We ran sX-LDA on Ba3SrLa4N4Se4 [P1] (remark: doubtful: it includes the strain energy of another functional's geometry) and found that its mixing energy relative to BaLaNSe and SrLaNSe in the Pca21 structure is 7.483 meV per atom.

When La₂SrBaN₂Se₂ [No. 7] is calculated with sX-LDA (remark: doubtful: it includes the strain energy of another functional's geometry), the mixing energy relative to BaLaNSe and SrLaNSe in the Pca21 structure is 10.84 meV per atom.